Calculated properties

harmonic transition-state theory on rev-vdW-DF2 run on surface step Si3H8* + F* → SiH3SiH2SiH2* + HF* on the Si/Ti-terminated (0001) face of Ti5Si3 (remark: this method missed its lab check on barriers; the program warned about an electronic state; a much lower path may exist; only an estimate, as no saddle converged) finished: log10 of the forward rate constant in s⁻¹ at 200 °C, per site at unit coverages = -11.1, log10 of the forward rate constant in s⁻¹ at 300 °C, per site at unit coverages = -6.9, log10 of the forward rate constant in s⁻¹ at 400 °C, per site at unit coverages = -3.9
r2SCAN+rVV10 run on wurtzite GaN co-doped with Ca (16.7% of cation sites) and Hf (16.7% of cation sites), (0001)-oriented film at 0% epitaxial strain, biaxial, one Ga32Ca8Hf8N48 special quasirandom structure, uniform switching through the hexagonal layered (h-BN-type) phase finished: average anion displacement during polarization switching, measured against the cations = 1.205 Å, Z* of an anion averaged over its travel = -3.04 e
transition-state theory on r2SCAN+rVV10 run on amorphous Si2N2O terminated with 1.7 NH2, 3.4 OH and 3.4 NH groups per nm², etch step (*N)(*O)2Si(OH) + H2O(g) → (*O)2Si(OH)2 + *NH (H2O breaking the Si-N back bond, with a neighbouring group of the surface as the proton's relay), Si center with bond distances of 1.62, 1.63 and 1.63 Å to O and 1.71 Å to N before reaction, 1.71 Å bond cleaved, 1.18 nm² simulation cell (remark: this method missed its lab check on barriers; a higher saddle may lie on the way; a lower path may exist; its edge-sharing tetrahedra may be unusually reactive; one patch of a glass that a learned potential made; one site of one small amorphous model; the surface is metastable, as it has a lower form) finished: log10 of the forward rate per vacant site (s⁻¹) from the gas at a reactant partial pressure of 1 Torr and 250 °C = -1.9, log10 of the forward rate per vacant site (s⁻¹) from the gas at a reactant partial pressure of 1 Torr and 600 °C = -0.7, log10 k (k in s⁻¹, reaction from the adsorbed state, 25 °C) = -8.4, log10 k (k in s⁻¹, reaction from the adsorbed state, 250 °C) = 0.5, log10 k (k in s⁻¹, reaction from the adsorbed state, 600 °C) = 5.1
r2SCAN+rVV10 run on wurtzite AlN with Be on 12.5% of the cation sites and Ge on 12.5% of the cation sites, stress-free, one quasi-random Al36Be6Ge6N48 cell, lowest unconstrained path found for polarization reversal in 48 formula units (remark: not checked against measurements) finished: ferroelectric switching barrier = 81.5 meV per formula unit
rev-vdW-DF2 run on loss of one Cl atom from adsorbed MoOCl4 to the Mo(110) surface, leaving MoOCl3* and Cl*, at an aluminum precoverage of 14.3 atoms per nm², surface cell area 1.12 nm² (remark: this method missed its lab check on clean surfaces' barriers; the clean surface's value is doubtful) finished: change in transition-state energy from the clean surface, with both energies relative to the gas = 2.08 eV
rev-vdW-DF2 on r2SCAN+rVV10 geometries run on LaAlO3 (amorphous), reaction Al-O + NH3 → Al-NH2 + H-O of one molecule with one Al-O bond, arithmetic mean across 3 typical bonds (remark: barely checked against measurements; a learned potential made the glass; probably about 0.2 eV too low, to judge by coupled cluster on molecules; the search is unsure in glasses with a metal; at some sites the attacked bond doesn't fully break; at some sites it includes a lasting rearrangement of the glass) finished: TS energy (relative to the isolated molecule and bare glass) = 2.20 eV
PBE0-D3(BJ)/SMD//B3LYP-D4 with 12 explicit outer waters run on H⁺ release from aqueous [Ru(C2H3O2)(H2O)5]⁺ to form dissolved [Ru(C2H3O2)(OH)(H2O)4], ligand, in any protonation state: acetate (remark: the same calculation in ωB97M-V/SMD missed its lab check; the method's mean absolute error on like measurements is 2.2 log units) finished: acid dissociation constant (pKa) at 25 °C = 8.9
LAK on r2SCAN geometries run on AlP (F-43m) with Mg on 6.25% of the Al sites (1.5×10²¹ cm⁻³), periodic array of neutral dopants, at the undoped r2SCAN lattice, no spin-orbit coupling (remark: the same calculation in HSE06 missed its lab check) finished: calculated ΔEg on doping (host-like band edges) = -0.038 eV
optB88-vdW//rev-vdW-DF2 run on Ir(EtCp)(CO)2 adsorbed on Ir(111) precovered with 7.4 O per nm², surface cell area 1.61 nm² (remark: the same calculation in rev-vdW-DF2 missed its lab check on clean surfaces; an adsorbate's ring lies on the surface, and has nearly left its metal) finished: weakening of adsorption relative to the clean surface (positive if weaker) = 1.67 eV
r2SCAN+rVV10 run on wurtzite AlN co-doped with Li (12.5% of cation sites) and Hf (25% of cation sites), unstressed, one Al30Hf12Li6N48 SQS, uniform polarity inversion across the flat-layer hexagonal state (remark: this method missed its lab check; real films switch at far lower fields) finished: forward intrinsic coercive field (maximum-slope estimate from the switching path) = 5.5 MV/cm, Ec (intrinsic, max. path slope, backward) = 7.1 MV/cm
DD-RSH-CAM run on argutite (GeO2), Er at the Ge position (remark: a charge may not be stable; the host's gap may be too wide; this method missed its lab check; 4f levels left out) finished: (+/0) defect level above the top of the valence band = 1.29 eV, (+/0) defect level below the bottom of the conduction band = 3.90 eV, (0/−) defect level above the top of the valence band = 1.49 eV, (0/−) defect level below the bottom of the conduction band = 3.71 eV
r2SCAN meta-GGA run on Cu in Fm-3m, under (110)[001] shear, all other stress components relaxed (remark: past the first instability in r2SCAN) finished: minimum acoustic wave modulus ρv_min² (17.5% shear strain) = -1.3 GPa